Calculated properties

(01-12)-oriented Cr2O3 with a clean surface, reaction Cr* + NbCl5(g) → [1 Nb in Cr's place, with 2 Cl adsorbed]* + CrCl3(g) at a top Cr atom (originally bonded to 5 O), 1.32 nm² surface cell; rev-vdW-DF2//r2SCAN+rVV10 (remark: not checked against measurements); conversion reaction energy: -1.10 eV
Y2O3 (bixbyite), (111) surface, no adsorbates, reaction Y* + B(CH3)3(g) → [1 B in Y's place]* + Y(CH3)3(g) at a top Y atom (originally bonded to 5 O), 1.94 nm² surface cell; HSE06-D3(BJ)//r2SCAN+rVV10 (remark: not checked against measurements); conversion reaction energy: 6.32 eV